{"formula": "C12H12CdCl2N2", "sg": "C2/c", "xc": "r²SCAN+rVV10", "energy above the ground-state hull [meV atom⁻¹]": 153, "atomization energy per atom [eV/atom]": 4.82, "volumetric mass density [g/cm^3]": 1.97}
{"formula": "CaSiO3", "sg": "P21/c", "xc": "r²SCAN shifted to the HSE06 gap", "photon energy hν at the 1 per micron onset of direct absorption [eV]": 7.20, "calculated blueshift of the absorption onset from the bandgap [eV]": 0.46, "photon energy hν at the 10 per micron onset of direct absorption [eV]": 8.18, "optical absorption coefficient for vertical transitions at a wavelength of 589 nm [per μm]": 0.00, "ideal solar conversion efficiency of a 0.5 micron thick PV cell without phonon-assisted absorption [%]": 0.0}
{"formula": "gold tin germanide (Au5Sn2Ge2)", "sg": "C2/m, No. 12", "xc": "r²SCAN", "gold 5d density of states at the Fermi energy per eV per gold atom": 0.078, "tin 5s density of states at the Fermi energy per eV per tin atom": 0.066, "tin 5p density of states at the Fermi energy per eV per tin atom": 0.50, "germanium 4s density of states at the Fermi energy per eV per germanium atom": 0.045, "germanium 4p density of states at the Fermi energy per eV per germanium atom": 0.37}
{"formula": "Ta-Ru compound TaRu5", "sg": "P-62m, No. 189", "xc": "r²SCAN", "(ρλ)_max (worst transport axis) [×10⁻¹⁶ Ω m²]": 8.00}
{"formula": "copper manganese gallium selenide (Cu2MnGaSe4)", "sg": "I-4, No. 82", "xc": "r²SCAN", "magnitude of e²qQ/h at the Ga site [MHz]": 0.275, "maximum gallium nuclear quadrupole resonance (NQR) frequency [MHz]": 0.138, "principal EFG component V_zz at the Se site [×10²¹ V/m²]": 13.7, "η of the EFG at Se": 0.15}
{"formula": "Sc-Ga-Sn compound Sc8Ga2Sn", "sg": "C2/m, No. 12", "case": "119Sn Mössbauer effect", "xc": "r²SCAN", "tin isomer shift referenced to SnO2 or CaSnO3 [mm/s]": 1.61, "tin quadrupole splitting Δ [mm/s]": 0.27, "principal EFG component V_zz at the Sn site [×10²¹ V/m²]": -3.20, "η of the EFG at Sn": 0.40}
{"formula": "Na3Al2(PO4)2F3", "sg": "Cmc2_1, No. 36", "xc": "r²SCAN", "principal EFG component V_zz at the Al site [×10²¹ V/m²]": 1.22, "η of the EFG at Al": 0.16, "magnitude of e²qQ/h at the Al site [MHz]": 4.34, "maximum aluminum nuclear quadrupole resonance (NQR) frequency [MHz]": 1.29, "principal EFG component V_zz at the P site [×10²¹ V/m²]": 1.07, "η of the EFG at P": 0.48}
{"formula": "Y-Ru-Ga compound YRuGa2", "sg": "Pnma, No. 62", "xc": "r²SCAN", "remark": "metallic, and in good metals electrons carry most of the heat", "Pugh's ductility index (B/G)": 3.23, "longitudinal sound velocity [km s⁻¹]": 4.72, "transverse elastic wave velocity v_t [km s⁻¹]": 2.21, "average sound velocity [km s⁻¹]": 2.49, "Debye characteristic temperature [K]": 280, "κ_L,min [W/m·K]": 0.73}
{"formula": "Pt-Cu-Ag compound Pt5Cu6Ag", "sg": "Cmmm, No. 65", "xc": "r²SCAN", "atomic volume [Å3/atom]": 14}
{"formula": "NiPt5Ga2", "sg": "Pbam", "xc": "r²SCAN", "ħω_p [eV]": 3.00, "root-mean-square Fermi velocity [×10⁵ m/s]": 3.40, "interconnect figure of merit ρλ [×10⁻¹⁶ Ω m²]": 19.9, "smallest intraband plasma frequency [eV]": 2.80, "maximum plasma frequency [eV]": 3.13, "electrical resistivity times electron mean free path (ρ·λ) for transport along the best axis [×10⁻¹⁶ Ω m²]": 17.8}
{"formula": "Ti4AgSi4", "sg": "C2/m", "xc": "r²SCAN", "DOS at the Fermi level [per eV per atom]": 0.47}
{"formula": "KOsBr6", "sg": "R-3m", "xc": "r²SCAN+rVV10", "energy above the ground-state hull [meV atom⁻¹]": 23, "atomization energy per atom [eV/atom]": 2.96, "volumetric mass density [g/cm^3]": 4.79, "E_form (SOC) [eV/atom]": -0.659}
{"formula": "strontium magnesium palladium silicide (SrMgPd2Si2)", "sg": "P-3m1, No. 164", "xc": "r²SCAN", "formation energy per atom [eV/atom]": -0.7}
{"formula": "Ca-Au-Cd-In compound CaAuCdIn", "sg": "Cmc2_1, No. 36", "xc": "r²SCAN", "width of the hyperbolic region [eV]": 0.00, "avg. Im ε_inter for λ from 800 to 2500 nm": 31}
{"formula": "La-Ti-Pd compound LaTiPd6", "sg": "P4/mmm, No. 123", "xc": "r²SCAN", "CIE L*": 79, "CIE 1976 a* coordinate": 5, "CIELAB b*": 0.00, "C*_ab": 5}
{"formula": "thallium tetrachloroaurate", "sg": "C2/c, No. 15", "xc": "GW (G0W0@r²SCAN)", "calculated E_gap [eV]": 3.5}